Within PBEsol+D3(BJ), Cu2ZnSnS4 (space group I-42m) is found to have a calculated gap between filled and empty levels of 0.000 eV.
Al3As2Sb (space group Imm2) was studied in PBE0, where its calculated band gap equals 2.44 eV.
Within DFT (r2SCAN), a neutral P vacancy (next to 3 Ga and 1 In) in In2GaP2As (space group P3m1) (24-atom cell) is found to have a mean outward shift of the defect site's first shell of neighbours of -0.086 Å and a largest shift of a host atom of 0.791 Å.
In9Ga3Se6TeS5 (space group P31m) was studied in PBE+D3, where its hole mass (harmonic mean over directions) equals 0.213 m_e.
RbKRhF6 (space group F-43m) was studied in DFT (PBEsol), where its largest spin moment on one atom equals 0.679 μB.
Na2BrF(110) (space group P4/mmm) (8.4 Å thick film) was studied in HSE06@PBE, where its calculated smallest direct gap equals 6.045 eV.
Pb4SnS2Te3(11-20) (space group R-3m) (8.8 Å thick film) was studied in BLYP, where its calculated band gap equals 1.04 eV.
Within DFT (r2SCAN), Mo2GaC MAX phase (space group P63/mmc) is found to have a density of states within about 0.4 eV of the Fermi level of 0.546 states/eV per atom.
A neutral K-site vacancy in KO3Br (space group R3m) (45 atoms/cell) was studied in DFT (PBE), where its mean outward shift of the defect site's first shell of neighbours equals 0.197 Å and its largest shift of a host atom equals 0.346 Å.
Within DFT-LDA, AlGaAs2 (space group Cm) is found to have a lattice constant a of 14.78 Å, a lattice constant b of 3.975 Å and a lattice constant c of 6.876 Å.
Within DFT (PBE), the (010) surface of GaAlP2 (space group Pmc21) (20.2 Å film) is found to have a mean distance to the nearest neighbour of 2.358 Å, a distance between the film's outermost nuclei of 18.32 Å and a shortest distance between two atoms of 2.261 Å.
Within hybrid DFT (HSE06), the (11-20) surface of Al2NP (space group R3m) (3.4 Å film) is found to have a calculated band gap of 3.56 eV.
Within DFT (PBE), NaYBi (space group I4/mmm) is found to have an elastic constant C33 of 61.75 GPa and an elastic constant C44 of 20.64 GPa.
Within DFT (r2SCAN), Sr2ZrTiO6 (space group I4/m) is found to have a lattice constant a of 5.642 Å, a lattice constant c of 8.104 Å, a density of 5.281 g/cm³, a mean distance to the nearest neighbour of 2.107 Å and a shortest distance between two atoms of 1.964 Å.
A neutral Cu-site vacancy in PtNiCuAl2 (space group P3m1) (30-site supercell, all Δμ = 0 relative to the elemental phases) was studied in DFT (PBEsol), where its defect formation energy equals 1.03 eV.
AgCuF4 (space group P2_1/c) was studied in PBE+D3(BJ), where its mean spacing of the layers equals 2.852 Å.